First-principles data

the first transition state in the aqueous oxidation of the Ge-Ge bond of GeH(OH)2-GeH3 (a cluster model of germanium) by H2O2 (3 further explicit waters, etchant at 1 mol/L, multistep oxidation; at this point: Ge-O forms and 2 H transfers) was studied in B3LYP-D4/C-PCM, where its Ge–Ge_LG distance (LG: leaving group) equals 2.433 angstrom, its magnitude of the unstable-mode frequency equals 723 1/cm, its internuclear distance of the nascent Ge–O bond equals 2.187 angstrom and its angle between the forming bond and the leaving-group bond equals 92 degrees.
the first intermediate in the aqueous cleavage of the Ge-Ge bond of GeH(OH)2-GeH3 (a cluster model of germanium) by F⁻ (3 further explicit waters, etchant at 1 mol/L, associative path; at this point: adduct) was studied in B3LYP-D4/C-PCM, where its Ge–Ge_LG distance (LG: leaving group) equals 2.432 angstrom, its d(Ge–F) of the new bond equals 2.086 angstrom and its angle θ between the newly formed bond and the bond to the leaving group (LG) equals 87 degrees.
gaseous Ge(GeH3)Cl3⁺ (doublet, cation of: trichloro(germyl)germane) was studied in ωB97X-D3(BJ), where its d(Ge–Ge) equals 2.692 angstrom, its Ge(center)–Cl(ligand) distance equals 2.080 angstrom, its Cl-Ge-Cl angle (at the central atom) equals 116 degrees and its Cl-Ge-Ge angle (at the central atom) equals 102 degrees.
the first transition state in the aqueous cleavage of the Ge-Ge bond of Ge(OGeH3)3-GeH3 (a cluster model of germanium under its native oxide) by OH⁻ (3 further explicit waters, etchant at 1 mol/L, associative path; at this point: Ge-O forms) was studied in B3LYP-D4/C-PCM, where its Ge–Ge_LG distance (LG: leaving group) equals 2.420 angstrom, its magnitude of the unstable-mode frequency equals 51 1/cm, its internuclear distance of the nascent Ge–O bond equals 2.861 angstrom and its angle between the forming bond and the leaving-group bond equals 71 degrees.
Within B3LYP-D4/C-PCM, the second transition state in the aqueous cleavage of the Ge-Ge bond of GeH(OH)2-GeH3 (a cluster model of germanium) by OH⁻ (3 further explicit waters, etchant at 1 mol/L, associative path; at this point: Ge-Ge breaks) is found to have a Ge–Ge_LG distance (LG: leaving group) of 3.165 angstrom and a magnitude of the unstable-mode frequency of 96 1/cm.
Within B3LYP-D4/C-PCM, the first intermediate in the aqueous cleavage of the Ge-Ge bond of Ge(GeH3)(OH)2-GeH3 (a cluster model of germanium) by water (helped by F⁻) (3 further explicit waters, etchant at 1 mol/L, direct path with no adduct; at this point: with the bond broken and a new group on the center) is found to have a Ge–Ge_LG distance (LG: leaving group) of 4.149 angstrom.
the second transition state in the aqueous cleavage of the Ge-Ge bond of Ge(GeH3)(OH)2-GeH3 (a cluster model of germanium) by HCl (3 further explicit waters, etchant at 1 mol/L, its parts already together, direct path with no adduct; at this point: 2 H transfers) was studied in B3LYP-D4/C-PCM, where its Ge–Ge_LG distance (LG: leaving group) equals 4.199 angstrom and its magnitude of the unstable-mode frequency equals 504 1/cm.
Within B3LYP-D4/C-PCM, the second transition state in the aqueous oxidation of the Ge-Ge bond of GeF3-GeH3 (a cluster model of germanium) by peracetic acid (3 further explicit waters, etchant at 1 mol/L, multistep oxidation; at this point: H transfer) is found to have a Ge–Ge_LG distance (LG: leaving group) of 6.885 angstrom and a magnitude of the unstable-mode frequency of 230 1/cm.
the second intermediate in the aqueous cleavage of the Ge-Ge bond of GeH2F-GeH3 (a cluster model of germanium) by OH⁻ (3 further explicit waters, etchant at 1 mol/L, associative path; at this point: with the bond broken and a new group on the center) was studied in B3LYP-D4/C-PCM, where its Ge–Ge_LG distance (LG: leaving group) equals 4.309 angstrom, its d(Ge–O) of the new bond equals 1.784 angstrom and its angle θ between the newly formed bond and the bond to the leaving group (LG) equals 45 degrees.
the second transition state in the aqueous cleavage of the Ge-Ge bond of GeH2F-GeH3 (a cluster model of germanium) by water (3 further explicit waters, in pure water, associative path; at this point: Ge-Ge breaks) was studied in B3LYP-D4/C-PCM, where its Ge–Ge_LG distance (LG: leaving group) equals 3.350 angstrom and its magnitude of the unstable-mode frequency equals 45 1/cm.
Within B3LYP-D4/C-PCM, the intermediate in the aqueous oxidation of the Ge-Ge bond of Ge(GeH3)(OH)2-GeH3 (a cluster model of germanium) by peracetic acid with HF (3 further explicit waters, etchant at 1 mol/L, its parts already together, multistep oxidation; at this point: adduct) is found to have a Ge–Ge_LG distance (LG: leaving group) of 2.449 angstrom.
aqueous GeF3-GeH3 (before any attack on the bond shown by the dash) was studied in B3LYP-D4/C-PCM, where its Ge–Ge_LG distance (LG: leaving group) equals 2.462 angstrom.
Within B3LYP-D4/C-PCM, the first intermediate in the aqueous cleavage of the Ge-Ge bond of Ge(GeH3)(SiH3)(OH)-GeH3 (a cluster model of SiGe) by OH⁻ (3 further explicit waters, etchant at 1 mol/L, associative path; at this point: adduct) is found to have a Ge–Ge_LG distance (LG: leaving group) of 2.438 angstrom.
Within B3LYP-D4/C-PCM, the first intermediate in the aqueous cleavage of the Ge-Ge bond of Ge(GeH3)(OH)2-GeH3 (a cluster model of germanium) by HF (3 further explicit waters, etchant at 1 mol/L, associative path; at this point: adduct) is found to have a Ge–Ge_LG distance (LG: leaving group) of 2.442 angstrom, a d(Ge–F) of the new bond of 2.030 angstrom and an angle θ between the newly formed bond and the bond to the leaving group (LG) of 87 degrees.
the second transition state in the aqueous cleavage of the Ge-Ge bond of GeH(GeH3)F-GeH3 (a cluster model of germanium) by HF (3 further explicit waters, etchant at 1 mol/L, associative path; at this point: Ge-Ge breaks) was studied in B3LYP-D4/C-PCM, where its Ge–Ge_LG distance (LG: leaving group) equals 3.348 angstrom and its magnitude of the unstable-mode frequency equals 31 1/cm.
the second transition state in the aqueous cleavage of the Ge-Ge bond of Ge(OH)3-GeH3 (a cluster model of germanium) by F⁻ (3 further explicit waters, etchant at 1 mol/L, associative path; at this point: Ge-Ge breaks) was studied in B3LYP-D4/C-PCM, where its Ge–Ge_LG distance (LG: leaving group) equals 3.451 angstrom and its magnitude of the unstable-mode frequency equals 87 1/cm.
the first intermediate in the aqueous cleavage of the Ge-Ge bond of GeH2(OH)-GeH3 (a cluster model of germanium) by HF (3 further explicit waters, etchant at 1 mol/L, associative path; at this point: adduct) was studied in B3LYP-D4/C-PCM, where its Ge–Ge_LG distance (LG: leaving group) equals 2.433 angstrom, its d(Ge–F) of the new bond equals 1.903 angstrom and its angle θ between the newly formed bond and the bond to the leaving group (LG) equals 98 degrees.
Within B3LYP-D4/C-PCM, the transition state in the aqueous oxidation of the Ge-Ge bond of Ge(GeH3)3-GeH3 (a cluster model of germanium) by peracetic acid (3 further explicit waters, etchant at 1 mol/L, one-step oxidation; at this point: 2 Ge-O bonds form, Ge-Ge breaks and O-O breaks) is found to have a Ge–Ge_LG distance (LG: leaving group) of 2.584 angstrom, a magnitude of the unstable-mode frequency of 506 1/cm, an internuclear distance of the nascent Ge–O bond of 2.618 angstrom and an angle between the forming bond and the leaving-group bond of 54 degrees.
Within B3LYP-D4/C-PCM, the second transition state in the aqueous cleavage of the Ge-Ge bond of GeH(OH)2-GeH3 (a cluster model of germanium) by HF2⁻ (3 further explicit waters, etchant at 1 mol/L, associative path; at this point: Ge-Ge breaks) is found to have a Ge–Ge_LG distance (LG: leaving group) of 3.516 angstrom and a magnitude of the unstable-mode frequency of 65 1/cm.
Within B3LYP-D4/C-PCM, the second transition state in the aqueous cleavage of the Ge-Ge bond of Ge(GeH3)3-GeH3 (a cluster model of germanium) by F⁻ (3 further explicit waters, etchant at 1 mol/L, direct path with no adduct; at this point: Ge-O forms and H transfer) is found to have a Ge–Ge_LG distance (LG: leaving group) of 4.289 angstrom, a magnitude of the unstable-mode frequency of 1419 1/cm, an internuclear distance of the nascent Ge–O bond of 2.172 angstrom and an angle between the forming bond and the leaving-group bond of 44 degrees.
the first intermediate in the aqueous cleavage of the Ge-Ge bond of GeH(OH)2-GeH3 (a cluster model of germanium) by HF2⁻ (3 further explicit waters, etchant at 1 mol/L, associative path; at this point: adduct) was studied in B3LYP-D4/C-PCM, where its Ge–Ge_LG distance (LG: leaving group) equals 2.436 angstrom, its d(Ge–F) of the new bond equals 1.991 angstrom and its angle θ between the newly formed bond and the bond to the leaving group (LG) equals 92 degrees.
the second transition state in the aqueous cleavage of the Ge-Ge bond of Ge(GeH3)2(OH)-GeH3 (a cluster model of germanium) by F⁻ (3 further explicit waters, etchant at 1 mol/L, direct path with no adduct; at this point: H transfer) was studied in B3LYP-D4/C-PCM, where its Ge–Ge_LG distance (LG: leaving group) equals 4.139 angstrom and its magnitude of the unstable-mode frequency equals 1378 1/cm.
the second transition state in the aqueous cleavage of the Ge-Ge bond of GeF3-GeH3 (a cluster model of germanium) by HF (3 further explicit waters, etchant at 1 mol/L, associative path; at this point: Ge-O forms, Ge-Ge breaks and H transfer) was studied in B3LYP-D4/C-PCM, where its Ge–Ge_LG distance (LG: leaving group) equals 2.815 angstrom, its magnitude of the unstable-mode frequency equals 1365 1/cm, its internuclear distance of the nascent Ge–O bond equals 2.031 angstrom and its angle between the forming bond and the leaving-group bond equals 98 degrees.
Within B3LYP-D4/C-PCM, the first transition state in the aqueous cleavage of the Ge-Ge bond of GeH2F-GeH3 (a cluster model of germanium) by F⁻ (3 further explicit waters, etchant at 1 mol/L, direct path with no adduct; at this point: Ge-F forms, Ge-O forms and Ge-Ge breaks) is found to have a Ge–Ge_LG distance (LG: leaving group) of 3.318 angstrom and a magnitude of the unstable-mode frequency of 58 1/cm.